Computed values

HSE06 gives Lu2Te3 (R-3) a calculated lowest direct bandgap of 1.82 eV.